First-principles data

Within r2SCAN ΔSCF, the Ga–Sb complex (Ga_Ge–Sb_Ge) in argutite (GeO2) (charge 0, atom: O with 1 Ge at 1.87 Å, 1 Sb at 1.93 Å and 1 Ga at 1.96 Å, 1.9 Å from the defect) (remark: such values missed their lab check) is found to have a ΔBE(O 1s) vs. defect-free bulk of -0.03 eV, an initial-state contribution to the O 1s core-level shift relative to the perfect crystal of -0.06 eV and a core-hole screening component of the oxygen 1s XPS chemical shift vs. the defect-free crystal of 0.03 eV. The C–Y complex (C_O–Y_Al) in α-Al2O3 (in its lowest form at each charge) was studied in DFT-r2SCAN (remark: the supercell may bias an open shell's anisotropy; not checked against measurements), where its change in formation energy per unit tensile biaxial strain in the (001) plane for charge state -1 with the Fermi level at the valence band maximum equals -678 meV/%, its lowest slope of formation energy vs. tensile strain among defect orientations, uniaxial stress along [100], charge -1, Fermi level at the valence band maximum equals -253 meV/% and its formation energy change per unit tensile strain under [100] uniaxial stress, highest value over orientations, q = -1, E_F at the valence band maximum equals -228 meV/%.